{"compound": "Si0.5Ge0.5(100)-(2×1), with one Cl on each dimer atom versus amorphous SiO2 with 4.1 OH per nm²", "system": "initial uptake of SiH4 with no inhibitor, precursor at 10 Pa", "method": "transition-state theory on optB88-vdW//r2SCAN+rVV10 (no better than guessing on published processes)", "remark": "r2SCAN+rVV10 missed its lab check on sticking probabilities; first steps on ideal surfaces, not a film's selectivity; one patch of a glass that a learned potential made; the limits are for a further step that takes 1 s or no time; the slab has a lower form; this approach missed its lab check on selectivity", "lower limit of [log10 R_uptake(Cl-terminated SiGe) − log10 R_uptake(SiO₂)] at 400 °C": -8.4, "lower limit of [log10 R_uptake(Cl-terminated SiGe) − log10 R_uptake(SiO₂)] at 500 °C": -9.0, "lower limit of [log10 R_uptake(Cl-terminated SiGe) − log10 R_uptake(SiO₂)] at 600 °C": -9.5, "upper bound on the base-10 logarithm of the ratio of the uptake rate on chlorine-passivated SiGe to that on SiO₂ at 400 °C": 0.4, "upper bound on the base-10 logarithm of the ratio of the uptake rate on chlorine-passivated SiGe to that on SiO₂ at 500 °C": 0.5, "upper bound on the base-10 logarithm of the ratio of the uptake rate on chlorine-passivated SiGe to that on SiO₂ at 600 °C": 0.5}